{"compound": "InHg2SrSb", "space_group": "C2/m", "method": "PET-OMAD-S (machine-learned potential)", "bulk modulus [GPa]": 43}
{"compound": "Zr2Hf5N7", "space_group": "I4/mmm", "method": "MACE-MPA-0 (machine-learned potential)", "bulk modulus [GPa]": 273}
{"compound": "CaMg3Nb2N6", "space_group": "P1", "method": "SevenNet-0 (machine-learned potential)", "bulk modulus [GPa]": 130}
{"compound": "Bi2In2Zr3Hf5", "space_group": "Imm2", "method": "SevenNet-0 (machine-learned potential)", "remark": "doubtful: it relaxed to a cell whose proportions differ from the given one's by over 8%", "bulk modulus [GPa]": 103}
{"compound": "SnCu2Sc2", "space_group": "Cmmm", "method": "PBEsol", "bulk modulus [GPa]": 94}
{"compound": "Pd9Au2Ag", "space_group": "P4/mmm", "method": "PET-OMAD-S (machine-learned potential)", "bulk modulus [GPa]": 168}
{"compound": "Sn3AlAg12", "space_group": "P4/mmm", "method": "PET-OMAD-S (machine-learned potential)", "bulk modulus [GPa]": 105}
{"compound": "Zn2PtPd3", "space_group": "P4/mmm", "method": "PET-OMat-S (machine-learned potential)", "bulk modulus [GPa]": 160}
{"compound": "half-Heusler CdNaAs", "method": "PBEsol", "bulk modulus [GPa]": 45}
{"compound": "BiGaCdTe", "space_group": "Cm", "method": "PBEsol", "bulk modulus [GPa]": 41}
{"compound": "NbHfCN", "space_group": "P3m1", "method": "PBEsol", "bulk modulus [GPa]": 291}
{"compound": "Hf6CN", "space_group": "P312", "method": "SevenNet-l3i5 (machine-learned potential)", "bulk modulus [GPa]": 115}
{"compound": "Tl2MgSiTe4", "space_group": "I-42m", "method": "HSE06", "bulk modulus [GPa]": 21}
{"compound": "BaCaAs2", "space_group": "P-6m2", "method": "BEEF-vdW", "bulk modulus [GPa]": 37}
{"compound": "ZrAg2CuLiSe4", "space_group": "P-42m", "method": "SevenNet-0 (machine-learned potential)", "bulk modulus [GPa]": 35}
{"compound": "ordered RbCl0.8I0.2", "space_group": "C2/m", "method": "PET-OMat-S (machine-learned potential)", "bulk modulus [GPa]": 12}
{"compound": "Zn2CdMgO4", "space_group": "I-4m2", "method": "MACE-MPA-0 (machine-learned potential)", "bulk modulus [GPa]": 148}
{"compound": "AlIn6P2As5", "space_group": "R3m", "method": "PBEsol", "bulk modulus [GPa]": 60}
{"compound": "GaAlTe5", "space_group": "I-4", "method": "HSE06", "bulk modulus [GPa]": 16}
{"compound": "Ta3Te5Se", "space_group": "Cm", "method": "r2SCAN+D3(BJ)", "bulk modulus [GPa]": 40}
{"compound": "Zr2TiIr2RhIn3", "space_group": "Amm2", "method": "PET-MAD-S 1.6 (machine-learned potential)", "bulk modulus [GPa]": 141}
{"compound": "W2NbGe2Si4", "space_group": "I4mm", "method": "MACE-MPA-0 (machine-learned potential)", "bulk modulus [GPa]": 230}
{"compound": "Rb2KTa2NbO9", "space_group": "P3m1", "method": "MACE-MPA-0 (machine-learned potential)", "bulk modulus [GPa]": 99}
{"compound": "Mo10W", "space_group": "C2/m", "method": "MACE-MPA-0 (machine-learned potential)", "bulk modulus [GPa]": 314}